Calculated properties

| crystal | symmetry | system | functional | result |
|---|---|---|---|---|
| F2Lu2OSe | R-3m | - | r2SCAN | εs 15 |
| InO4V | F-43m | on the lattice of InTaO4 | vdW-DF2 | calculated minimum direct band gap 2.334 eV |
| BrCl5Hg4I2 | Fmm2 | - | r²SCAN+D3(BJ) | average nearest-neighbor distance around Cl (CN = 2) 2.552 Å |
| SrTiF6 | R-3m | - | HSE06 | calculated VBM–CBM gap 6.6 eV |